Calculated properties

According to r2SCAN+rVV10, orthorhombic Ag$_2$SbTe$_3$ (space group Immm) has a bulk modulus B$_0$ of 62 GPa.
At the r2SCAN+rVV10 level, 2H delafossite silver aluminate shows a bulk modulus B$_0$ of 180 GPa.
According to r2SCAN+rVV10, the (010) surface plane of orthorhombic Cs$_2$Hg$_3$Se$_4$ (space group Ibam) has a surface energy σ of 0.26 J/m^2.
According to r2SCAN+rVV10, against HSE06's band edges, the O interstitial in galena (lead sulfide) (space group Fm$\bar{3}$m) has an E$_A$ − E$_V$ of 0.23 eV and a deepest defect level measured from the nearest band edge of 0.23 eV.
At the r2SCAN level, rhombohedral TiNb$_4$Mo$_3$ (space group R$\bar{3}$m) (remark: 62% if the elements aren't told apart) shows a dominant facet family's share of the equilibrium crystal shape (ECS) area of 32 %.
At the HSE06+D3 level, triclinic SiC$_3$P$_4$O$_{12}$N$_8$H$_{20}$ (space group P1) shows a magnetic moment per atom of 0.00 μB per atom.
According to HSE06, monoclinic PaMoO$_5$ (space group C2/c) has a calculated VBM–CBM gap of 1.32 eV.
According to HSE06, orthorhombic AlSiCN (space group Pmc2$_1$) has a calculated VBM–CBM gap of 3.89 eV.
According to RPBE, antiperovskite Sr$_3$SnO (space group Pm$\bar{3}$m) has a DFT-RPBE adsorption energy E$_{ads}$ of N of 0.47 eV.
At the r2SCAN level, cubic LiRh$_2$Al (space group Fm$\bar{3}$m) shows a calculated density of 7.87 g cm⁻³, an energy above the lowest-energy combination of other phases of 29 meV atom⁻¹, an atomization energy per atom of 4.70 eV/atom and a density of states at the Fermi energy of 0.49 per eV per atom.
According to r2SCAN, tetragonal ordered Sr$_{0.5}$Ca$_{0.5}$O (space group I4$_1$/amd) has a formation enthalpy of -3.06 eV/atom.
At the r2SCAN+rVV10 level, rhombohedral ZnTeF$_6$ (space group R$\bar{3}$) shows a V/N of 13.6 Å^3/atom.
According to r2SCAN, triclinic LaY$_{35}$Mo$_6$O$_{72}$ (space group P1) has a V/N of 13.5 Å^3/atom.
According to r2SCAN, Lu3TlC2 (space group P63/mmc) has a formation enthalpy of -0.50 eV/atom.
According to HSE06, Al27As26N (space group P1) has a magnetic moment per atom of 0.00 μB per atom.
According to r2SCAN, the (1-10) surface of ZrTi7Nb8Sb8O48 (space group P1) has a surface energy σ of 0.85 J/m^2.